First-principles data

crystal & symmetry & system & functional & remark & result \\
\hline
CoPdNi & C2/m & - & HISS & - & DOS near E$_{F}$ (about ±0.2 eV) 0.256 states/eV per atom; spin polarization near E$_{F}$ -25.75 %; largest local magnetic moment (spin contribution) 2.319 μ_B \\
tetragonal Ti$_{5}$Ni$_{3}$ & No. 123 & (110) face, 6.3 Å thin film & r²SCAN & - & DOS near E$_{F}$ (about ±0.2 eV) 1.355 states/eV per atom \\
tetragonal HfTaAg & No. 129 & - & DFT-LDA & - & DOS near E$_{F}$ (about ±0.2 eV) 0.859 states/eV per atom \\
Nb$_{5}$Ga$_{3}$ & - & film, in (101) orientation,, ≈11-Å-thick layer & GGA-PBEsol & - & DOS near E$_{F}$ (about ±0.2 eV) 0.880 states/eV per atom \\
Sc5Bi & Cmmm & (010) surface, 13.9 Å film & r²SCAN & - & DOS near E$_{F}$ (about ±0.2 eV) 1.976 states/eV per atom \\
orthorhombic Hf$_{2}$TiN & No. 71 & (010) face, 10.2 Å thin film & GGA-PBEsol & - & DOS near E$_{F}$ (about ±0.2 eV) 0.725 states/eV per atom \\
orthorhombic HfIrGe & No. 62 & (100) face, 12.9 Å thin film & r²SCAN & - & DOS near E$_{F}$ (about ±0.2 eV) 0.345 states/eV per atom \\
monoclinic Sr$_{2}$PdGe$_{2}$ & No. 12 & - & r²SCAN & - & DOS near E$_{F}$ (about ±0.2 eV) 0.509 states/eV per atom \\
tetragonal HfZr$_{3}$Pd$_{2}$ & No. 99 & (110) face, 9.3 Å thin film & GGA-PBEsol & - & DOS near E$_{F}$ (about ±0.2 eV) 1.112 states/eV per atom \\
MnCu2Al Heusler alloy & Fm-3m & (110) surface, 6.2 Å film & r²SCAN & - & DOS near E$_{F}$ (about ±0.2 eV) 0.408 states/eV per atom; largest local magnetic moment (spin contribution) 4.178 μ_B \\
trigonal NiCu$_{2}$Zn$_{3}$ & No. 164 & (10-10) face, 3.5 Å thin film & HSE & doubtful & DOS near E$_{F}$ (about ±0.2 eV) 0.278 states/eV per atom \\
tetragonal HfPd$_{4}$Zn$_{5}$ & No. 123 & - & r²SCAN & - & DOS near E$_{F}$ (about ±0.2 eV) 0.381 states/eV per atom \\